| Crystal | Space group | Method | Static refractive index n(0) | Clamped-ion dielectric permittivity ε(∞) | Real refractive index (589 nm) | Optical anisotropy Δn in the long-wavelength limit | Birefringence value (Δn) at λ = 589 nm | Direct optical absorption onset E_onset at 1 μm⁻¹ [eV] |
|---|---|---|---|---|---|---|---|---|
| ZrInCuS₃ | P2₁/m | r²SCAN shifted to the HSE06 gap | 3.09 | 9.53 | 3.64 | 0.170 | 0.731 | 1.42 |